Simulation summary

When the (001) surface of CaIrIn4 (Pmma) (14.9 Å film) is calculated with hybrid DFT (HSE06) (remark: doubtful), the density of states within about 0.2 eV of the Fermi energy is 0.444 states/eV per atom. We ran PET-OMat-S (machine-learned potential) on rhombohedral BaIrGa₂ (R3̄m, no. 166) and found that its shear modulus (VRH average) is 23.59 GPa, its modulus of elasticity (Hill average) is 62.81 GPa, its single-crystal elastic constant C11 is 132.5 GPa, its single-crystal elastic constant C12 is 71.59 GPa, its single-crystal elastic constant C13 is 24.26 GPa and its single-crystal elastic constant C33 is 85.57 GPa. When the (11-20) surface of Ru3Ni (P-6m2) (5.3 Å film) is calculated with EV93, the density of states within about 0.2 eV of the Fermi energy is 1.353 states/eV per atom, the spin polarization around the Fermi energy is -6.11 % and the highest spin magnetic moment among all atomic sites is 0.843 μ_B. We ran vdW-DF3-opt2 on tetragonal Y₄Zn₄AlPb (P4/m, no. 83) (remark: doubtful: it includes the strain energy of another functional's geometry) and found that its mixing enthalpy with respect to P4/mbm Y₂Zn₂Pb and P4/mbm Y₂Zn₂Al is -11.90 meV per atom.